r2SCAN+rVV10 gives the (111) surface of TaW [Cmmm] a surface formation energy of 3.36 J m⁻².

DFT (r2SCAN) predicts that Mo3N2(130) surface [Immm] has an E_vac − E_F of 3.86 eV.

a hydrogen-like model (on r2SCAN's band mass) predicts that the H interstitial (H_i) in Ag2ZnIn2S5 [Cm] (remark: a hydrogen-like estimate) has a donor ionization energy of 0.02 eV and a deepest defect level measured from the nearest band edge of 0.02 eV.

DFT (r2SCAN) predicts that kappa-phase Zr9Mo4B(11-20) surface has a surface formation energy of 2.11 J m⁻².